compound & space group & case & method & remark & transverse elastic wave velocity in the polycrystal [km/s] & elastic-constant Debye temperature T$_D$ [K] \\
\hline
RuP & Immm & - & PBEsol & - & 2.347 & 333.5 \\
FePt$_5$ & P4/mmm & - & PBEsol & - & 2.036 & 280.1 \\
TaRh$_2$ & Immm & in the TaPd$_2$ lattice & PBEsol & - & 2.327 & 314.0 \\
BeCd$_2$SSe$_2$ & Imm2 & - & PBEsol & - & 2.016 & 237.8 \\
Rb2Li2ZrSe4 & C222 & - & PBEsol & - & 1.611 & 173.1 \\
TlMnF6 & R-3 & - & PBEsol & - & 1.526 & 198.1 \\
Cs$_2$NiF$_4$ & I4/mmm & - & HSEsol & - & 1.827 & 232.2 \\
MoSi$_3$C$_4$ & Fmm2 & Amm2 site ordering & MACE-MPA-0 (machine-learned potential) & - & 4.559 & 673.7 \\
Eu2CuH6 & P-3m1 & - & PBEsol & - & 2.569 & 397.9 \\
Ac$_2$HfN$_2$Te$_2$ & I4/mmm & - & PBEsol & - & 2.386 & 276.4 \\
Pt2PdNi3 & P3m1 & - & PBEsol & - & 2.567 & 364.6 \\
Np$_2$Pd$_2$In & P4/mbm & - & PBEsol & not the ground state & 1.437 & 174.6 \\
HfNbCrN$_3$ & C2/m & - & PET-OMat-S (machine-learned potential) & not the ground state & 3.187 & 483.5 \\
InAl$_4$Sb$_4$As & I$\bar{4}$ & - & r2SCAN & - & 2.680 & 288.7 \\
Ba$_4$AgAu$_2$Bi & R3m & ordered, space group R3m, 75% unlike pairs & PET-OMat-S (machine-learned potential) & - & 1.140 & 115.4 \\
MnAgIn$_2$Te$_4$ & I$\bar{4}$2m & - & PBEsol & - & 1.331 & 139.5 \\